Simulation summary

formula & system & functional & remark & defect-induced C 1s core-level binding-energy shift without final-state effects, for an individual atom 1.1 Å from the defect centre [eV] & defect-induced initial-state Si 2p binding-energy shift for one atom 2.5 Å from the defect center (lower-valued of 2 site types at that distance) [eV] & defect-induced Si 2p XPS binding energy shift in the initial-state approximation for the one atom of the higher-valued of 2 types located 2.5 Å from the center of the defect [eV] & defect-induced O 1s core-level binding-energy shift without final-state effects, for an individual atom 2.5 Å from the defect centre [eV] & defect-induced C 1s core-level binding-energy shift without final-state effects, for an individual atom 2.8 Å from the defect centre [eV] & defect-induced Si 2p core-level binding-energy shift without final-state effects, for an individual atom 2.9 Å from the defect centre [eV] \\
\hline
4H-SiC with a nitrided SiO2 dielectric on its polar faces & interstitial H (charge 0; spin moment 1 μB; 1.5 Å into the amorphous SiO2 from the interface at the Si face (0001) of 4H-SiC; nearest its centre are H at 0.0 Å, C at 1.1 Å and H at 1.7 Å) in a stack & PBEsol on HSE06 geometries & atoms' shifts narrowly missed their lab check; one small model of the interface; includes a wider rearrangement of the stack; atoms move off their sites & -0.83 & -0.05 & 0.07 & -0.07 & 1.55 & -0.13 \\